DFT results

Within HSE06+D3(BJ), C2F4S2 (P21/c) (remark: doubtful: it relaxed to a cell whose proportions differ from the given one's by over 8%) is found to have a lowest ω_opt(Γ) (< 0 if imaginary) of 34.19 1/cm.